In2GaAlS5O [#8], uniaxially strained by -2.4% along [010]
functional: r²SCAN
energy relative to the unstrained cell: 4.789 meV/atom
uniaxial stress, positive in tension: -3.309 GPa